Simulation summary

r2SCAN+rVV10 predicts that YC3N5 in No. 11 has a ρ of 2.49 g cm⁻³, a signed distance to the hull of all other phases (positive above) of 88 meV atom⁻¹, an energy of cohesion of 6.24 eV per atom and an electronic density of states at the Fermi level N(EF) of 0.00 per eV per atom. r2SCAN meta-GGA gives MgSc2S4 in No. 8 a ρ of 3.01 g cm⁻³, a signed distance to the hull of all other phases (positive above) of 67 meV atom⁻¹ and an energy of cohesion of 5.08 eV per atom. r2SCAN+U+rVV10 gives MnCr2O8 in No. 147 a ρ of 3.36 g cm⁻³ and a signed distance to the hull of all other phases (positive above) of 99 meV atom⁻¹. r2SCAN meta-GGA gives Zn4CO in P-3m1 a ρ of 6.40 g cm⁻³, a signed distance to the hull of all other phases (positive above) of 356 meV atom⁻¹, an energy of cohesion of 2.91 eV per atom and an electronic density of states at the Fermi level N(EF) of 0.16 per eV per atom. r2SCAN+U+rVV10 predicts that Fe3SI4 in No. 1 has a ρ of 4.27 g cm⁻³ and a signed distance to the hull of all other phases (positive above) of 72 meV atom⁻¹. r2SCAN+U predicts that CaAg2VO4 in No. 2 has a ρ of 5.27 g cm⁻³, a signed distance to the hull of all other phases (positive above) of 29 meV atom⁻¹ and an electronic density of states at the Fermi level N(EF) of 0.03 per eV per atom. r2SCAN+rVV10 gives MoPt3P5 in No. 29 a ρ of 9.90 g cm⁻³, a signed distance to the hull of all other phases (positive above) of 127 meV atom⁻¹, an energy of cohesion of 5.28 eV per atom and an electronic density of states at the Fermi level N(EF) of 0.14 per eV per atom. r2SCAN meta-GGA predicts that Y9C in P63/mcm has a ρ of 4.36 g cm⁻³, a signed distance to the hull of all other phases (positive above) of 40 meV atom⁻¹, an energy of cohesion of 4.56 eV per atom and an electronic density of states at the Fermi level N(EF) of 0.53 per eV per atom. r2SCAN meta-GGA gives CoBe4Al in No. 216 a ρ of 3.87 g cm⁻³, a signed distance to the hull of all other phases (positive above) of -139 meV atom⁻¹ and an energy of cohesion of 4.25 eV per atom. r2SCAN meta-GGA predicts that Ca3RuCu2 in No. 63 has a ρ of 4.14 g cm⁻³, a signed distance to the hull of all other phases (positive above) of 100 meV atom⁻¹, an energy of cohesion of 3.37 eV per atom and an electronic density of states at the Fermi level N(EF) of 0.44 per eV per atom. r2SCAN meta-GGA gives PdMoO4 in No. 7 a ρ of 6.59 g cm⁻³ and an energy of cohesion of 4.96 eV per atom. DFT (PBEsol) gives VCo2Ni6Si2 in No. 71 a ρ of 8.01 g cm⁻³, a signed distance to the hull of all other phases (positive above) of 98 meV atom⁻¹ and an electronic density of states at the Fermi level N(EF) of 0.72 per eV per atom. r2SCAN meta-GGA gives CuZr2N3 in P21/m a ρ of 6.43 g cm⁻³, a signed distance to the hull of all other phases (positive above) of 112 meV atom⁻¹ and an energy of cohesion of 6.23 eV per atom. r2SCAN meta-GGA gives Sr2Y2Se5 in P21/m a ρ of 4.81 g cm⁻³, a signed distance to the hull of all other phases (positive above) of 26 meV atom⁻¹ and an energy of cohesion of 4.99 eV per atom. r2SCAN meta-GGA gives PtGaAlO5 in No. 58 a ρ of 6.26 g cm⁻³, a signed distance to the hull of all other phases (positive above) of 88 meV atom⁻¹ and an energy of cohesion of 5.12 eV per atom. r2SCAN meta-GGA predicts that Ta3W in No. 71 has a ρ of 17.30 g cm⁻³, a signed distance to the hull of all other phases (positive above) of -2 meV atom⁻¹, an energy of cohesion of 8.02 eV per atom and an electronic density of states at the Fermi level N(EF) of 0.86 per eV per atom.